| Compound | Space group | Case | Functional | Remark | Result |
|---|---|---|---|---|---|
| bare Cu(100) following hydrogen adsorption, 23.7 × 10¹⁴ cm⁻² H added | - | removal of one surface atom as Cu(g), 1.01 nm² slab cell | r²SCAN+rVV10 | not checked against measurements; a rebuilt layer, which a real surface needn't reach; an upper bound | energy of removal at the most favourable site found, using surface ligands where any are needed 4.40 eV |
| InAl7N8 | Cm | C on In's site, an ordered alloy | HSE | a charge may not be stable; this method missed its lab check on levels | free-to-bound emission linewidth at 300 K (hole capture in charge state 0) 0.78 eV |